Simulation summary

Q: What does rev-vdW-DF2 give for the band of the symmetric Ru-C stretch of CH bonded to two C and Ru (one mode per cell) at the reacting site before the step O-Ru(C5H5)* + H2O + H2O → O-Ru(OH)* + CpH + H2O (earlier: RuCp2 binds at O-H and loses Cp as CpH) on α-cristobalite SiO2(101) with 4.9 single silanols per nm² (1.6 nm² cell)?
A: The mean length of the stretching bonds is 2.126 Å.